CoNi2Ga (P4/mmm) (-1% biaxial strain in the (001) plane) was studied in SevenNet-l3i5 (machine-learned potential) (remark: without LO-TO splitting), where its highest phonon wavenumber at q = 0 (without LO–TO splitting) equals 283 cm^-1.

Within DD-r²SCANH, MgSbSe2I (C2/m) is found to have a calculated direct band gap of 2.080 eV.

Within PBEsol+U, Ba3SrTi4O10 (#139) is found to have a net magnetic moment μ of 0.04 μB per atom.

Within DFT-LDA, Cu2AuSn (#123) (remark: doubtful) is found to have a mean Fermi speed of 10.60 10⁵ m/s.

LaPdIn2Si (#107) was studied in PET-OMat-S (machine-learned potential), where its elastic stiffness coefficient c44 equals 40.57 GPa, its νH equals 0.293, its longitudinal wave velocity of the polycrystalline aggregate equals 4.199 km/s, its vt (polycrystal) equals 2.272 km/s and its elastic Debye temperature θD equals 266.4 K.

cubic BaVO3 (-1.5% uniaxial strain along [111]) was studied in LAK (remark: doubtful), where its largest local magnetic moment (spin contribution) equals 1.061 μB.

Within DFT-LDA, IrRu5 (Cmmm) (-2% biaxial strain in the (001) plane) is found to have a calculated band gap of 0.00 eV.

BaIrSn (#129) was studied in DFT (PBEsol), where its V/N equals 27.4 A^3/atom.